When the elementary step Al(CH3)2BrCl* + ScBr2* → Al(CH3)BrCl* + Sc(CH3)Br2* on Al/Sc-terminated Al3Sc(111) is calculated with r²SCAN+rVV10//rev-vdW-DF2 (remark: this method puts whole depositions too far uphill), the surface reaction energy ΔE, each adsorbate in its own cell is -0.54 eV.